Calculated properties

According to r2SCAN+rVV10, CdMg2Cl6 (P-31m) (temperature: 300) has a κph ∥ c (300 K, BTE, r2SCAN) of 0.85 W/m·K.

According to DFT-r2SCAN, NbTi2Hf3N6 (C2/m) has a theoretical density of 10.33 g cm⁻³, an energy above the convex hull of competing phases of 55 meV per atom, an atomization energy per atom of 7.08 eV per atom and a Fermi-level density of states of 0.37 per eV per atom.